Simulation summary

With DFT (r2SCAN), we obtain for CoCr2SnO6 (R3) (remark: doubtful) an effective mass of electrons of 1.93 mₑ. Calculations on PbTl₂Br₄ (#12) with GLLB-SC yield an effective mass of electrons of 0.36 mₑ. With DFT (r2SCAN), we obtain for TiHfBiKO₆ (#216) (remark: doubtful) an effective mass of electrons of 0.30 mₑ. Calculations on LuHBrI (#164) with HSE06+D3(BJ) yield an effective mass of electrons of 0.66 mₑ. Calculations on Rb2PdS2 (Cmc21) with DFT (r2SCAN) yield an effective mass of electrons of 0.82 mₑ. Calculations on Zn₅SeTe₄ (#8) (+2% axial strain in the [001] direction) with DFT (LDA) yield an effective mass of electrons of 0.08 mₑ. Calculations on Ca₄BaTe₃Se₂ (#8) (+2.4% biaxial strain parallel to (010)) with DFT (r2SCAN) (remark: doubtful) yield an effective mass of electrons of 0.40 mₑ. Calculations on CIN (#160) (pressure: 1 GPa) with DFT (LDA) yield an effective mass of electrons of 0.58 mₑ. With hybrid DFT (HSE06), we obtain for KPH (#1) (+3% axial strain in the [100] direction) an effective mass of electrons of 0.50 mₑ. With DFT-PBEsol, we obtain for Cu₄Sr₄TeSSe₄ (#2) an effective mass of electrons of 0.19 mₑ. With DFT (r2SCAN), we obtain for In6GaP4As3 (R3m) an effective mass of electrons of 0.04 mₑ. Calculations on C₄H₅ClN₂O₄ (#14) (pressure: 3 GPa) with HSE06+D3 yield an effective mass of electrons of 2.94 mₑ. Calculations on C7BrF4N (Pna21) (at 2 GPa) with r2SCAN+D3(BJ) yield an effective mass of electrons of 2.92 mₑ. With HSE06+D3(BJ), we obtain for AsFCl₂ (#8) (pressure: 1 GPa) an effective mass of electrons of 0.81 mₑ. Calculations on In₃YLa₂S₆ (#12) with hybrid DFT (HSE06) yield an effective mass of electrons of 0.75 mₑ. With mTASK, we obtain for Sr2BiAsO2Te3 (Cm) (remark: doubtful) an effective mass of electrons of 0.34 mₑ. Calculations on MoMn₃O₆ (#148) with optB88-vdW+U yield an effective mass of electrons of 1.10 mₑ. Calculations on LuAlO₃ (LuAP) (#160) (constrained to the BiAlO₃ lattice) with hybrid DFT (HSE06) yield an effective mass of electrons of 0.37 mₑ. With DFT (r2SCAN), we obtain for PtZnO₃ (#65) an effective mass of electrons of 0.59 mₑ. With DFT (LDA), we obtain for Zn₃Hg₂MgTe₆ (#25) an effective mass of electrons of 0.04 mₑ. With BLYP, we obtain for Bi₂NiRuTi₂ (#122) an effective mass of electrons of 0.98 mₑ. Calculations on Ga4TaNb3O16 (C2) (-3.6% uniaxial strain along [001], other dimensions held) with DFT (r2SCAN) yield an effective mass of electrons of 1.31 mₑ. Calculations on NaLi₂Ba₃SbBi₂ (#44) with DFT-PBEsol yield an effective mass of electrons of 0.26 mₑ. Calculations on PbAgI₃ (#63) with LAK yield an effective mass of electrons of 0.47 mₑ.